First-principles data

crystal; symmetry; case; theory; result; experiment
ordered Al0.5Ga0.5; No. 38; 1:1 superlattice; r²SCAN; "density 4.596 g/cm^3; nearest-neighbor distance averaged over all atoms 2.708 Å; lattice parameter along the a axis 3.021 Å; cell length b 2.810 Å; lattice parameter c 8.234 Å; mean nearest-neighbour (NN) distance of gallium for a coordination number of 8 2.771 Å"; -
Cu3 Mn1 Ni4; No. 123; -; PBEsol; "density 9.172 g/cm^3; nearest-neighbor distance averaged over all atoms 2.468 Å; lattice parameter along the a axis 3.552 Å; lattice parameter c 6.891 Å; mean nearest-neighbour (NN) distance of nickel for a coordination number of 8 2.474 Å"; -
F2 La2 S1 Se1; No. 11; 2:2 superlattice; HSE06; "density 5.988 g/cm^3; nearest-neighbor distance averaged over all atoms 2.705 Å; lattice parameter along the a axis 7.082 Å; cell length b 4.083 Å; lattice parameter c 8.185 Å; angle β between the conventional lattice vectors a and c 90.00 deg"; -
Ni1 Ru1 Si2 Sr1; No. 119; -; r²SCAN; "density 5.750 g/cm^3; nearest-neighbor distance averaged over all atoms 2.514 Å; lattice parameter along the a axis 4.020 Å; lattice parameter c 10.85 Å; mean nearest-neighbour (NN) distance of silicon for a coordination number of 4 2.336 Å"; -
B1 C1 Ni2; No. 38; 3:3 superlattice; r²SCAN; "density 7.191 g/cm^3; nearest-neighbor distance averaged over all atoms 1.782 Å; lattice parameter along the a axis 8.433 Å; cell length b 3.238 Å; lattice parameter c 7.113 Å; mean nearest-neighbour (NN) distance of boron for a coordination number of 2 1.716 Å"; -
Ca2PtRhSi2; P21/m; 2 + 2 superlattice; r²SCAN; "density 6.066 g/cm^3; nearest-neighbor distance averaged over all atoms 2.634 Å; lattice parameter along the a axis 7.251 Å; cell length b 4.047 Å; lattice parameter c 8.103 Å; angle β between the conventional lattice vectors a and c 90.03 deg"; -
ordered ZrCuSn0.5Si0.5P; No. 115; -; r²SCAN; "density 6.582 g/cm^3; nearest-neighbor distance averaged over all atoms 2.558 Å; lattice parameter along the a axis 3.700 Å; lattice parameter c 9.552 Å; mean nearest-neighbour (NN) distance of zirconium for a coordination number of 12 2.938 Å"; -
ordered Hf1.5Zr1.5N; No. 155; 1:1 superlattice; r²SCAN; "density 9.795 g/cm^3; nearest-neighbor distance averaged over all atoms 2.241 Å; lattice parameter along the a axis 5.605 Å; lattice parameter c 15.65 Å; mean nearest-neighbour (NN) distance of hafnium for a coordination number of 2 2.220 Å; mean nearest-neighbour (NN) distance of zirconium for a coordination number of 2 2.277 Å"; -
Nb1 Se2; No. 166; -; r2SCAN+D3(BJ); "density 6.223 g/cm^3; nearest-neighbor distance averaged over all atoms 2.598 Å; lattice parameter along the a axis 3.474 Å; lattice parameter c 19.21 Å; mean nearest-neighbour (NN) distance of selenium for a coordination number of 3 2.598 Å"; Nb1 Se2 (P63/mmc): density 6.3 g/cm³
ordered NbCoSi0.5Ge0.5; No. 11; 2:2 superlattice; r²SCAN; "density 8.262 g/cm^3; nearest-neighbor distance averaged over all atoms 2.415 Å; lattice parameter along the a axis 6.264 Å; cell length b 3.675 Å; lattice parameter c 7.061 Å; angle β between the conventional lattice vectors a and c 90.47 deg"; -
TiWSi2O8; Imm2; 1 + 1 superlattice; r²SCAN; "density 6.170 g/cm^3; nearest-neighbor distance averaged over all atoms 1.792 Å; lattice parameter along the a axis 6.131 Å; cell length b 6.177 Å; lattice parameter c 5.911 Å; mean nearest-neighbour (NN) distance of tungsten for a coordination number of 6 1.985 Å"; -
Se2 Sn1; No. 122; -; r²SCAN; "density 4.723 g/cm^3; nearest-neighbor distance averaged over all atoms 2.548 Å; lattice parameter along the a axis 6.083 Å; lattice parameter c 10.52 Å; mean nearest-neighbour (NN) distance of tin for a coordination number of 4 2.548 Å"; Se2 Sn1 (trigonal, P-3m1): density 6.01 g/cm³
ordered Sr3Sn0.5Si0.5O; No. 123; 1:1 superlattice; r²SCAN; "density 4.433 g/cm^3; nearest-neighbor distance averaged over all atoms 2.746 Å; lattice parameter along the a axis 5.091 Å; lattice parameter c 10.18 Å; mean nearest-neighbour (NN) distance of tin for a coordination number of 12 3.626 Å; mean nearest-neighbour (NN) distance of silicon for a coordination number of 12 3.574 Å"; -
TaSeS; R-3m; 4 + 4 superlattice; r2SCAN+D3(BJ); "density 7.734 g/cm^3; nearest-neighbor distance averaged over all atoms 2.528 Å; lattice parameter along the a axis 3.422 Å; lattice parameter c 74.18 Å; mean nearest-neighbour (NN) distance of sulfur for a coordination number of 3 2.477 Å; mean nearest-neighbour (NN) distance of selenium for a coordination number of 3 2.581 Å"; -
Fe1 Ru1 V2; No. 123; 1:1 superlattice; PBEsol; "density 8.642 g/cm^3; nearest-neighbor distance averaged over all atoms 2.528 Å; lattice parameter along the a axis 4.117 Å; lattice parameter c 2.934 Å; mean nearest-neighbour (NN) distance of ruthenium for a coordination number of 8 2.528 Å; mean nearest-neighbour (NN) distance of iron for a coordination number of 8 2.528 Å"; -
Cu10 In1 Pb1; No. 47; -; r²SCAN; "density 9.867 g/cm^3; nearest-neighbor distance averaged over all atoms 2.556 Å; lattice parameter along the a axis 3.878 Å; cell length b 3.902 Å; lattice parameter c 10.65 Å; mean nearest-neighbour (NN) distance of copper for a coordination number of 12 2.665 Å"; -